Computed values

HfTiNbSn intermetallic in P4mm; N12; ΔHf: -0.3 eV atom⁻¹
Ti2SC in P63/mmc; PET-MAD-S 1.6 (machine-learned potential); ΔHf: -1.5 eV atom⁻¹
magnesium nickel phosphide (Mg3Ni3P4) in P-43m; DFT-LDA; ΔHf: -0.5 eV atom⁻¹
SrCaFeGeO6 in P4_2/mmc; GGA-PBEsol; ΔHf: -2.2 eV atom⁻¹